First-principles data

PBEsol gives AlGaPAs (Pmm2) (+0.75% biaxial strain in the (100) plane) an E_strained − E_unstrained of 1.084 meV/atom and an average in-plane stress (σxx + σyy)/2 (tensile > 0) of 1.227 GPa.
GFN1-xTB (tight binding) gives CV2 (P-3m1) (+1.2% uniaxial strain along [0001]) an E_strained − E_unstrained of 1.703 meV/atom and a tension-positive uniaxial stress of 2.084 GPa.